compound & space group & method & tuned fraction of short-range exact exchange [%] & Wannier spread Ω of the orbital used for tuning [Å²] \\
\hline
MgBe2As2 & P-3m1, trigonal & an optimally tuned hybrid (PBE-based) & 28.6 & 2.91 \\
GeSiO4 & I-4 & an optimally tuned hybrid (PBE-based) & 35.6 & 1.35 \\
Cs2PbF6 & Fm-3m, cubic & an optimally tuned hybrid (PBE-based) & 38.0 & 4.72 \\
PbMgB2O5 & P-1, triclinic & an optimally tuned hybrid (PBE-based) & 31.2 & 0.98 \\
TlSrI3 & Pnma & an optimally tuned hybrid (PBE-based) & 43.8 & 3.35 \\
thoreaulite (SnTa2O6) & - & an optimally tuned hybrid (PBE-based) & 41.0 & 2.18 \\
TlHg2ScF6 & Pmmm, orthorhombic & an optimally tuned hybrid (PBE-based) & 46.6 & 2.25 \\
LiSrSb & Pnma & an optimally tuned hybrid (PBE-based) & 32.1 & 4.18 \\
elpasolite Cs2NaScF6 & Fm-3m & an optimally tuned hybrid (PBE-based) & 42.6 & 1.14 \\
LaAgO2 & R-3m & an optimally tuned hybrid (PBE-based) & 22.3 & 1.44 \\
BiTeI & P3m1, trigonal & an optimally tuned hybrid (PBE-based) & 21.9 & 4.98 \\
ordered GaSb0.5As0.5 & I-42d, tetragonal & an optimally tuned hybrid (PBE-based) & 25.1 & 4.71 \\
K2CuNbSe4 & Fddd, orthorhombic & an optimally tuned hybrid (PBE-based) & 29.8 & 2.55 \\
chalcopyrite CuBS2 & - & an optimally tuned hybrid (PBE-based) & 24.4 & 3.66 \\
Cs2PbCl6 & Fm-3m, cubic & an optimally tuned hybrid (PBE-based) & 36.8 & 2.40 \\
CdMoO3(SeO3) & P2_1, monoclinic & an optimally tuned hybrid (PBE-based) & 21.0 & 1.13 \\
Cs2HfF6 & Fm-3m, cubic & an optimally tuned hybrid (PBE-based) & 43.4 & 1.07 \\
chalcopyrite CaGeN2 & - & an optimally tuned hybrid (PBE-based) & 20.6 & 1.63 \\
K2CuAuCl6 & P21/c & an optimally tuned hybrid (PBE-based) & 29.7 & 2.65 \\
Lu2CuPS2 & R3m, rhombohedral & an optimally tuned hybrid (PBE-based) & 21.3 & 3.39 \\
LiBaPb2MgF9 & Cm, monoclinic & an optimally tuned hybrid (PBE-based) & 41.8 & 0.91 \\
LaCO & C2/m, monoclinic & an optimally tuned hybrid (PBE-based) & 33.5 & 2.02 \\
pre-perovskite PbTiO3 & I4/m, tetragonal & an optimally tuned hybrid (PBE-based) & 19.7 & 1.27 \\
vacancy-ordered double perovskite Cs2HfCl6 & - & an optimally tuned hybrid (PBE-based) & 44.5 & 1.81 \\
CsNa3TiS4 & P-43m, cubic & an optimally tuned hybrid (PBE-based) & 35.1 & 6.71 \\
Cs2MgBrCl3 & Pnma, orthorhombic & an optimally tuned hybrid (PBE-based) & 51.4 & 2.31 \\
Cs3(N3)Te & Cm, monoclinic & an optimally tuned hybrid (PBE-based) & 38.2 & 3.82 \\
Li5CuS3 & I-4m2, tetragonal & an optimally tuned hybrid (PBE-based) & 27.7 & 0.60 \\
K3Au3Bi2 & R-3m, rhombohedral & an optimally tuned hybrid (PBE-based) & 25.0 & 4.94 \\
alpha-CuAlCl4 & - & an optimally tuned hybrid (PBE-based) & 33.7 & 1.56 \\
Rb2Ge2O3 & I2_13, cubic & an optimally tuned hybrid (PBE-based) & 39.9 & 3.16 \\
LuYAl2O6 & Pmn21 & an optimally tuned hybrid (PBE-based) & 30.8 & 1.10 \\